Calculated properties

formula	space group	case	functional	substitution energy [eV]
SrSeO3	Pnma	Zr substituting for Se, 1 in 8	DFT-PBEsol	-5.0
bixbyite indium oxide	Ia-3, #206	substitutional Be on the In site (site 2 of 2), 1 of 16 replaced	MACE-MPA-0 (machine-learned potential)	0.3